Q: What does HSE06 ΔSCF on r2SCAN+rVV10 geometries give for a surface Mg atom (bonded to 5 O, and to C of the adsorbate; level with the adsorbate-free surface's top heavy atom) beside intact adsorbed hexafluoroacetylacetone (enol) on clean (100) surface of MgO (coverage 0.71 per nm²) (remark: its lab check passed, but had no case like this; at best metastable, as a reacted form is lower; a bond of the surface opens)?
A: The Mg 2p3/2 core-level shift with respect to the substrate line is 0.57 eV.

Task: estimate the PBEsol ΔSCF on r2SCAN+rVV10 geometries result for a Mg atom (bonded to 4 N, and to O of the surface) of intact adsorbed bis(N,N'-diisopropylacetamidinato)magnesium on α-cristobalite SiO2(101) with 4.9 single silanols per nm² (coverage 0.61 per nm²) (remark: not checked against measurements; at best metastable, as a reacted form is lower).
Answer: core-level Mg 2p3/2 binding-energy shift (relative to Mg bonded to 4 N in gaseous Mg(iPr-amd)2) 0.81 eV